Computed values

Within r2SCAN with HSE06 band edges, V$_{\mathrm{O}}$ in OSeTh [No. 129] (in the growth that favours it most) (remark: further charges may be stable) is found to have a defect formation energy E^f for a mid-gap Fermi level of -0.53 eV.
Within r2SCAN with HSE06 band edges, N$_{\mathrm{O}}$ in GaO$_4$V [No. 63] (site 8g at 0.23 0.98 0.25, in the growth that favours it most) (remark: further charges may be stable) is found to have a defect formation energy E^f for a mid-gap Fermi level of 3.89 eV.
Within r2SCAN with HSE06 band edges, F on O's site in tetragonal PbTiO3 [P4mm] (site 1b at 0.5 0.5 0.84, in the growth that favours it most) (remark: further charges may be stable) is found to have a defect formation energy E^f for a mid-gap Fermi level of 0.04 eV.
Cl$_{\mathrm{As}}$ in zincblende AsGa [No. 216] (in the growth that favours it most) was studied in r2SCAN with HSE06 band edges (remark: further charges may be stable), where its defect formation energy E^f for a mid-gap Fermi level equals 1.83 eV.
Within r2SCAN with HSE06 band edges, O$_{\mathrm{S}}$ in sarabauite CaO$_{10}$S$_6$Sb$_{10}$ (site 8f at 0.17 0.07 0.31, in the growth that favours it most) (remark: further charges may be stable; The perfect crystal gains by a distortion that a defect or a carrier set off in another calculation, so it is probably unstable at 0 K, and these numbers are for the undistorted form) is found to have a defect formation energy E^f for a mid-gap Fermi level of 0.12 eV.
Within r2SCAN with HSE06 band edges, N$_{\mathrm{S}}$ in CdCu$_2$S$_2$Se$_2$Si [No. 5] (in the growth that favours it most) (remark: further charges may be stable) is found to have a defect formation energy E^f for a mid-gap Fermi level of 2.54 eV.
Within r2SCAN+rVV10 with HSE06 band edges, Hg on Cd's site in HgCdTe2 [Pmn21] (in the growth that favours it most) is found to have a defect formation energy E^f for a mid-gap Fermi level of 0.01 eV.
Within r2SCAN with HSE06 band edges, F$_{\mathrm{i}}$ in frankdicksonite (BaF$_2$) (in the growth that favours it most) (remark: further charges may be stable) is found to have a defect formation energy E^f for a mid-gap Fermi level of -1.13 eV.